Compound; Space group; System; Method; Remark; Result
Co8 Fe1 Lu1 Y2; R3m; -; SevenNet-0 (machine-learned potential); -; "transverse speed of sound in a polycrystal 1.946 km/s; elastic Debye temperature 268.1 K"
Pb3 S2 Se3 Sn2(11-20); R3m; film 4.2 angstroms in thickness; DFT (PBEsol); -; electron affinity 3.34 eV
Pd1 Te4; P-1; -; rVV10; -; "lattice constant a 5.535 Å; lattice constant b 7.109 Å; lattice constant c 7.538 Å"
O4 V1 W1; P-421m; Nb at the W position, 25% Nb substitution; SCAN; doubtful: the cells may be in different spin or electronic states, so their differences needn't come from the stated change; net spin moment of the cell 11 μB
Ge2 Mg4 Pd1 Pt1(11-20); P-6m2; film 8.8 angstroms in thickness; DFT (PBEsol); -; surface energy 0.98 J/m2
Cu1 Ni1 Sb2 Sr2; P-6m2; neutral vacant Ni site, vs. pure elements, 24 atoms/cell; PET-OMat-S (machine-learned potential); -; defect formation energy 0.12 eV
Ac2 Cl1 N1 O1; P3m1; I at the Cl position, substitution level 1/9; DD-r2SCANH; -; "theoretical widest gap near the Fermi level 3.462 eV; theoretical gap between filled and empty levels 3.462 eV"
S8 Sn1 V1 W2; Imm2; neutral antisite vanadium on the W sublattice, vs. pure elements, 24 atoms/cell; r2SCAN meta-GGA; doubtful: it includes the strain energy of another functional's geometry; defect formation energy -0.25 eV
Bi2 Co1 La4(100); I4/mmm; film 7.4 angstroms in thickness; DFT (PBEsol); -; surface energy 0.80 J/m2
Al6 Co5 Fe1; Cmmm; neutral interstitial B atom, vs. pure elements, 36 atoms/cell; r2SCAN+rVV10; -; defect formation energy 3.32 eV
La4 Pd2 Sn5(110); C2/m; film 12.9 angstroms in thickness; SOGGA; -; density of states within about 0.2 eV of the Fermi level 0.717 states/eV per atom
Ag7 Cu3(010); Amm2; film 4.0 angstroms in thickness; HSE06 hybrid DFT; -; theoretical band gap 0.00 eV
Al2NP; Pmc21; As substituting for N, 1 in 16; r2SCAN meta-GGA; doubtful; substitution energy 2.29 eV
AlGaBi2V4O16; P1; -; WC; doubtful: it includes the strain energy of another functional's geometry; energy of formation -2.20 eV/atom
Sn3 U1(111); Pm-3m; film 5.2 angstroms in thickness; DFT (PBEsol); not the ground state; surface energy 0.96 J/m2
LaYO3; R-3; (10-11) surface, 9.8 Å film; HSE06 hybrid DFT; -; electron affinity 0.96 eV
Ca2 Pd3(110); Cmce; film 9.4 angstroms in thickness; r2SCAN+rVV10; -; theoretical band gap 0.00 eV
As2 Be2 Li1 Na1; P-3m1; neutral Be interstitial, vs. pure elements, 54 atoms/cell; MACE-MPA-0 (machine-learned potential); -; defect formation energy 1.31 eV
La3CoAl3Sn2; P-62m; -; MACE-MPA-0 (machine-learned potential); -; energy of formation -0.58 eV/atom
Pt1 Ru1; P4/nmm; Zn at the Pt position, substitution level 1/16; MACE-MPA-0 (machine-learned potential); -; substitution energy -0.48 eV
WB4; Immm; -; HSE06 hybrid DFT; -; "transverse speed of sound in a polycrystal 5.539 km/s; elastic Debye temperature 889.7 K"
TiTaSi; P31m; neutral Ta-on-Ti antisite, 27-atom cell; HSE06 hybrid DFT; -; density of states within about 0.4 eV of the Fermi level 0.642 states/eV per atom
Ga1 Ge1 Mg2(010); P21/m; film 6.0 angstroms in thickness; DFT-LDA; doubtful: it includes the strain energy of another functional's geometry; surface energy 0.89 J/m2
Se1 Ta1 Te1; P3m1; 2D sheet, number of layers: 4; TM; -; density of states within about 0.2 eV of the Fermi level 0.645 states/eV per atom
Co2In3; P-3m1; neutral In vacancy (11-fold site), 30-atom cell, In-rich; DFT (PBEsol); -; defect formation energy 2.13 eV
Al6 Co1 Cu2 Ir1; P3m1; -; SevenNet-l3i5 (machine-learned potential); -; bulk modulus 126 GPa
Cu2 Sn1 Sr1; P63/mmc; -; DFT (PBEsol); -; volume 22.2 Å³/atom
Ag1 S2; Pa-3; neutral vacant S site, cell size N_atoms = 24; v2-sregTM; -; density of states within about 0.4 eV of the Fermi level 0.489 states/eV per atom
Hf1 Ni6 Sn1; P4/mmm; Ga at the Sn position, substitution level 1/4; HSE06 hybrid DFT; doubtful: the average over energy may be far from the value at the Fermi level itself, and can even change the other way; density of states within about 0.4 eV of the Fermi level 0.257 states/eV per atom
chloromagnesite (magnesium dichloride); -; 2D sheet, number of layers: 2; r2SCAN+D3(BJ); -; electron affinity 1.68 eV
ScSeS; P21; (100) surface, 7.4 Å film; HSE06 hybrid DFT; doubtful: the cells may differ in a second way, such as a distortion that only some of them made, so their differences needn't come from the stated change; theoretical smallest direct gap 2.398 eV
PbGe2Br6; C2/m; sheet, 1 layer; HSE06 hybrid DFT; -; electron affinity 3.97 eV